DFT results

At the DFT (PBEsol) level, the (100) surface plane of Hf5N4 (space group I4/m, no. 87) (10.6 Å film) shows a work function of 2.86 eV.
According to HSEsol, a Hf-for-Zr substitution (Hf_{Zr}) in NbZrSi2As2 (space group P4mm, no. 99) (1 in 4) has a density of states within about 0.4 eV of the Fermi level of 0.214 states/eV per atom.
At the DFT (PBEsol) level, an O-for-F substitution (O_{F}) in TiLi2F6 (space group P-31m, no. 162) (5.56% O) shows a net spin moment of the cell of 1 μB and a largest spin moment on one atom of 0.789 μB.
According to LAK, a neutral Sn self-interstitial (Sn_{i}) in Sn2PdZr6 (space group P31m, no. 157) (27-atom cell, from the pure elements) (remark: doubtful: it includes the strain energy of another functional's geometry) has a defect formation energy of 2.57 eV.
According to HLE17, a sheet of Mg3Sn5O8 (space group Cmm2) (2 layers) (remark: doubtful) has an electron affinity of 3.39 eV.
At the DFT (PBEsol) level, the (100) surface of MgZrTiO5 (space group C2/m) (10.0 Å film) shows a calculated band gap of 2.70 eV.
According to optB88-vdW, a Mo-for-Rh substitution (Mo_{Rh}) in L12 Rh3Ta (1 in 24) (remark: doubtful: it includes the strain energy of another functional's geometry) has a substitution energy of 1.08 eV.
At the HSE06 hybrid DFT level, the (100) surface plane of triclinic WCuO4 (4.6 Å film) (remark: not the ground state; doubtful: differences from other cells or methods may come from unequal k-meshes, smearings or other settings) shows a largest spin moment on one atom of 0.285 μB.
At the DFT (PBEsol) level, a Si-for-Al substitution (Si_{Al}) (site 1 of 4) in Al4Cu5Ni (space group P3m1, no. 156) (6.25% Si) shows a lattice constant a of 2.652 Å, a lattice constant c of 21.12 Å, a mean distance from the doped site to its 12 nearest neighbours of 2.690 Å and a change in volume per atom of -0.528 %.
According to DFT (PBEsol), In substituting for Ga in GaAl3PAs3 (space group Pmm2) (1 in 4) has a substitution energy of 0.31 eV.
At the r2SCAN+D4 level, K4Cs2IBr5 (space group Cmmm, no. 65) shows a mean electron mass of 0.40 m_e.
At the r2SCAN meta-GGA level, La3MnRu5Sb6 (space group Cmm2) (close pair) (remark: doubtful: the cell, or its vacuum, may be too small for this result) shows an interaction energy of the pair (negative for attraction) of 0.076 eV.
At the DFT (PBEsol) level, PdCu5Zn6 (space group Cmmm) shows an energy of formation of -0.17 eV/atom.
According to HSE06 hybrid DFT, a B-for-C substitution (B_{C}) in AlV4C2 (space group Cmcm, no. 63) (1 in 12) has a density of states within about 0.4 eV of the Fermi level of 0.379 states/eV per atom.
According to r2SCAN+D3(BJ), the (11-20) surface plane of ZnCd2MgSe4 (space group P3m1, no. 156) (4.2 Å film) (remark: doubtful: it includes the strain energy of another functional's geometry) has a surface energy of 0.42 J/m2.
According to HSE06+D3, V2O5 (space group C2/m, no. 12) has a mean spacing of the layers of 4.563 Å.